CF4/Pt(111)
functional: detailed balance with unit sticking on rev-vdW-DF2
remark: this method missed its lab check on binding energies
log10(k_des/s⁻¹) at 200 °C: 13.3
log10(k_des/s⁻¹) at 300 °C: 13.4
log10(k_des/s⁻¹) at 400 °C: 13.5

amorphous In-Zn-O with In:Zn = 2:1, Zn atom (bonded to 4 O at 1.94 to 2.04 Å), pristine, quenched model 4
functional: HSE06 on r2SCAN geometries
remark: such values missed their lab check; a learned potential made the glass
⁶⁷Zn NMR quadrupolar coupling parameter C_Q: 23.1 MHz